Calculated properties

Crystal & Symmetry & System & Theory & Remark & Result \\
\hline
Mo$_3$Ir & Pm$\bar{3}$n & - & RPBE & not checked against measurements; the lattice has imaginary phonons at 295 K in one or more functionals & spin-summed Fermi surface area 35.4 Å⁻²; average Fermi velocity 3.44 ×10⁵ m/s; density of states at the Fermi level 1.27 states/(eV atom) \\
α-quartz SiO$_2$ & - & Pt$_\text{Si}$ center, spin-polarized, total moment 1 μB at charge state -1 and 0 μB at charge state -2, not the lowest-energy structure but a metastable one at charge state -2 & DD-r2SCAN & such barriers missed their lab check, and real ones can be far lower & classical electron capture barrier at charge -1 from the configuration coordinate diagram 1.14 eV; Marcus barrier height for electron trapping at the defect with charge -1 1.17 eV \\